r²SCAN+rVV10 gives a surface Hf atom (bonded to 7 O and F; 5.5 Å below the adsorbate-free surface's top heavy atom) beside intact adsorbed NMe3 on monoclinic HfO2 (-111) surface after fluorination (18.3 × 10¹⁴ F atoms/cm²) (surface coverage 0.76 nm⁻²) (remark: the surface is metastable, as it has a lower form; a bond of the surface opens) a min. Hf-O bond distance of 2.05 Å, a longest Hf–O bond length of 2.21 Å and a Hf-F bond distance of 2.49 Å.